Simulation summary

Q: What does PBEsol give for a slab cut parallel to the (111) plane of lanthanum hydride (LaH2) (~10 Å thick, outermost H replaced by N)?
A: The E_vac − EF is 4.08 eV.

Task: estimate the PET-OMat-S (machine-learned potential) result for trigonal Cd2PbHg3S3Se3 (P31m).
Answer: compression modulus 43 GPa

Q: What does PBEsol give for orthorhombic titanium niobium silicide (TiNbSi2) (Cmmm)?
A: The softest optical mode frequency at q = 0 (negative if unstable) is 63.05 1/cm.

Q: What does r²SCAN give for cubic C(111) (Fd-3m) (film thickness: 10.3 Å, termination: H)?
A: The IP is 3.64 eV.

Task: estimate the r²SCAN result for a freestanding sheet of InGaTeSe (remark: doubtful).
Answer: IP 5.69 eV

Q: What does PBE+D3(BJ) give for orthorhombic SeS3 (Cmc21)?
A: The density ρ is 3.441 g/cc, the mean nearest-neighbour distance is 2.149 Å, the unit-cell edge length a is 5.053 Å, the unit cell dimension b is 8.317 Å, the unit-cell edge length c is 8.046 Å and the average nearest-neighbor distance for selenium atoms is 2.231 Å.
Experimentally, SeS3 (phase not stated) has a density of 2.44 g/cm³.

Q: What does LDA give for a slab cut parallel to the (110) plane of Al (~10 Å thick, outermost Al replaced by Ni)?
A: The E_vac − EF is 4.64 eV.

Q: What does PBEsol give for orthorhombic zirconium titanium silicide (ZrTiSi2) (Pmc21)?
A: The unit-cell edge length a is 3.701 Å, the unit cell dimension b is 5.139 Å and the unit-cell edge length c is 6.739 Å.

Q: What does MACE-MPA-0 (machine-learned potential) give for trigonal SnPb2SeTe2(11-20) (P-3m1) (4.4 Å thin film)?
A: The E_surf is 0.14 J/m^2.

Task: estimate the LDA result for rhombohedral Pb2SeTe(11-20) (R-3m) (8.8 Å thin film).
Answer: IP 4.92 eV

Q: What does PET-OMat-S (machine-learned potential) give for IrCo3Ni2 (P-3m1)?
A: The softest optical mode frequency at q = 0 (negative if unstable) is 63.36 1/cm.

Task: estimate the optB88-vdW result for a sheet of molysite (FeCl3) (R-3) (1 layer) (remark: not the ground state).
Answer: magnetic moment 1.25 μB per atom

Task: estimate the PBE result for monoclinic Ru2GeSi(100) (P21) (14.4 Å thin film).
Answer: E_surf 1.76 J/m^2

Q: What does LDA give for a freestanding sheet of 1T-PtSSe (N = 2 layers) (remark: doubtful)?
A: The IP is 5.87 eV.

Task: estimate the PBE result for rhombohedral HgCdSTe (R3m).
Answer: heat of formation -0.35 eV per atom

Q: What does PBE give for Ni substituting for Fe (3-fold site) in ScBiFe2O6 (R3) (1 in 8) (remark: doubtful: the moment doesn't fit the electron count, so bands are partly filled on this k-mesh)?
A: The total magnetization of the cell is 2.148 μ_B and the max. atomic spin moment ms is 3.710 μ_B.